{"formula": "monoclinic HfO2(001) on amorphous SiO2", "case": "O vacancy (charge -2; 3.4 Å into the monoclinic HfO2 from the interface; nearest its centre are Hf at 1.8 Å, Hf at 2.0 Å and Hf at 2.1 Å) in a stack", "xc": "PBEsol on HSE06 geometries", "remark": "atoms' shifts narrowly missed their lab check; one small model of the interface", "initial-state O 1s core-level shift (CLS) in binding energy due to the defect for a single atom at 3.5 Å from its centre (lower in value of 2 inequivalent sites there) [eV]": -0.48, "defect-induced initial-state O 1s binding-energy shift for one atom 3.5 Å from the defect center (higher-valued of 2 site types at that distance) [eV]": -0.39, "initial-state shift in the 4f binding energy of one hafnium atom caused by the defect centered 3.6 Å away [eV]": -0.46}
{"formula": "bare h-La2O3(0001)", "case": "F atom (bonded to 2 La of the surface) of reacted F2 (split into 2 × F (on La)), coverage 0.83 per nm²", "xc": "r2SCAN on r2SCAN+rVV10 geometries", "remark": "other products may be lower; a little less sure, as it converged slowly", "F Bader charge (core-hole state, incl. hole charge) [e]": -0.02, "increase in the adsorbate's Bader electron population with the core hole (an overestimate of the charge transfer)": 0.22}
{"formula": "a single W adatom on Cu(100) with Ga in a quarter of its top layer", "xc": "RPBE", "remark": "not checked against measurements; the adatom is metastable, as it's lower once it enters or rearranges the surface; functionals disagree on its spin; the added element's arrangement is assumed", "lowest hopping diffusion barrier [eV]": 0.685, "adatom–surface atom exchange barrier, Eex [eV]": 0.250}
{"formula": "Mo3Si (trimolybdenum silicide)", "sg": "Pm-3n, No. 223", "case": "Cr3Si-type structure, in tension along [100], other stresses relaxed", "xc": "r2SCAN", "remark": "past the first instability in r2SCAN", "lateral strain normal to both the tensile axis and [010] at 35% elongation [%]": -5.5, "lateral strain normal to both the tensile axis and [010] at 37.5% elongation [%]": -5.7}
{"formula": "clean (0001) surface of β-Si3N4", "case": "N atom (bonded to 2 C and Ta, and to Si of the surface; one of 2 alike) of intact adsorbed Ta(NtBu)(NEt2)3, coverage 0.67 per nm²", "xc": "r2SCAN+rVV10", "remark": "the surface is metastable, as it has a lower form", "minimum N–C bond length [Å]": 1.51, "N-C bond length (max) [Å]": 1.52, "N–Ta bond length [Å]": 2.24, "adsorbate–surface N–Si bond length [Å]": 1.86, "height h above the top non-H atom of the adsorbate-free slab [Å]": 1.5}
{"formula": "homogeneous gas reaction in which ZnCl2 and SiH2I2 swap ligands to yield ZnClI and SiH2ClI", "xc": "r2SCAN-D4//ωB97X-D3(BJ)", "remark": "not checked against measurements", "heat of reaction ΔH at 298 K [kJ/mol]": -36.6}
{"formula": "the aqueous cleavage of the Si-O bond of SiF3-OAl(OH)2(H2O) (a cluster model of a silicate of Al) by F⁻", "case": "3 further explicit waters, etchant at 1 mol/L, associative path", "xc": "ωB97M-V/SMD//B3LYP-D4", "remark": "this method missed its lab check; the metal has fewer neighbors than in many solids, so may react far more easily than its film; the metal may hold too few waters; forms with a further bridge, which can be much lower, were left out", "gas-phase electronic energy term in the Gibbs free energy barrier ΔG‡ at 25 °C [kJ/mol]": 1.8, "ΔΔG‡_solv (continuum model, 25 °C) [kJ/mol]": 31.9, "contribution of the zero-point energy change to the free energy of activation at 25 °C [kJ/mol]": -1.6, "thermal enthalpy term ΔH‡_therm of the Gibbs energy of activation at 25 °C [kJ/mol]": -0.2, "−TΔ‡S (25 °C) [kJ/mol]": -1.3}
{"formula": "aqueous complexation of [Co(H2O)6]²⁺ by C6H6NO6³⁻ yielding [Co(C6H6NO6)(H2O)2]⁻ plus 4 H2O", "case": "ligand, in any protonation state: nitrilotriacetate", "xc": "LC-ωPBE-D3(BJ)/SMD//B3LYP-D4 with no outer waters", "remark": "the same calculation in ωB97M-V/SMD missed its lab check; the method's mean absolute error on like measurements is 10.4 log units", "base-10 logarithm of the binding constant K at 25 °C": 33.6}
{"formula": "Al substituting for Co at the coincidence interface of Si-terminated CoSi2(111) with N-terminated wurtzite AlN(000-1)", "case": "one solute atom per 1.10 nm², matched at 9:13 surface cells, rotated by 13.9°, AlN strained by 0.7% and 0.7%", "xc": "RPBE", "remark": "not checked against measurements; an idealized interface, with no sites tried inside the AlN", "ΔE_seg for the lowest-energy segregation site, bulk CoSi2 substitutional reference (negative = attractive) [eV]": -1.95}
{"formula": "InGaZnO4 (indium gallium zinc oxide)", "sg": "P2/m, No. 10", "case": "O vacancy (VO), Ga and Zn ordered in rows, charge +1, spin 1/2, on the O site with 3 In and 1 Zn at a mean 2.12 Å, about Cs symmetry, nucleus: In with 5 O at 2.12 to 2.22 Å, 3.42 Å from the atom with the most spin, mean of 2 alike", "xc": "r2SCAN on HSE06 geometries", "remark": "this charge is never the stable one; the isotropic part lacks core polarization", "isotropic hyperfine coupling constant a_iso for ¹¹⁵In [MHz]": 785, "anisotropic ¹¹⁵In hyperfine interaction constant b (A∥ = a + 2b) [MHz]": 23.2}
{"formula": "missing N atom near the SiO2-on-Si3N4 interface", "case": "0.7 Å into the amorphous Si3N4 from interface 1", "xc": "r2SCAN", "remark": "one site in one model; a metastable level in HSE06; the same calculation in HSE06 missed its lab check", "Et − Ev (0/-1), a-Si3N4 [eV]": 2.20}
{"formula": "2H-MoSe2 (P63/mmc) with O on 6.25% of the Se sites (2.0×10²¹ cm⁻³)", "case": "bulk layered crystal, periodic array of neutral dopants, at the undoped r2SCAN+rVV10 lattice, no spin-orbit coupling", "xc": "LAK on r2SCAN+rVV10 geometries", "remark": "not checked against measurements", "conduction band velocity renormalization v/v_undoped at the nominal Fermi level for one electron per dopant (corrected for Brillouin-zone folding)": 0.82, "spectral weight of the unfolded conduction band at the level corresponding to one electron per dopant [%]": 85, "proportion of conduction-band wavefunction weight on O sites at EF assuming one electron per dopant [%]": 1.3, "site-projected conduction-band weight (replaced atom, before doping, at the level reached with one electron per dopant) [%]": 1.0}